DFT results

Within r2SCAN, MgGaF5 (P-1) is found to have a volumetric mass density of 3.80 g cm⁻³, an energy above the convex hull of competing phases of 39 meV/atom and a cohesive energy of 4.54 eV per atom.

Ba6Bi13Se26 (Pm) was studied in r²SCAN+rVV10, where its incompressibility equals 41 GPa.

Sr8Hf7GeN16 (C2/m) (spin-paired calculation) was studied in r²SCANh, where its theoretical E_gap equals 1.3 eV.

Within r²SCAN+rVV10, zinc-blende InAs (F-43m) (elements: metals) is found to have an E_form of the lowest-energy stoichiometric antisite pair of 2.60 eV.

Within PBEsol, CsIr2O6 (Fd-3m) is found to have a formation enthalpy of -1.0 eV per atom.

Within r²SCAN+rVV10, InSe (P-3m1) is found to have a modulus of elasticity in shear of 15 GPa and a Young modulus of 39 GPa.

NaCl-type DyS was studied in r2SCAN, where its volumetric mass density equals 7.75 g cm⁻³ and its density of states at the Fermi level equals 0.42 per eV per atom.

wakefieldite (YVO4) (element: Li) was studied in the filling of voids (r²SCAN), where its incorporated Li content x (atoms/f.u.) equals 1.